Simulation summary

Within r2SCAN, Li4NbO5 in #15 is found to have a cell volume per atom of 9.2 Å^3/atom.
Within r2SCAN, Zr2MoAl in #225 is found to have a magnetic moment per atom of 0.00 Bohr magnetons per atom.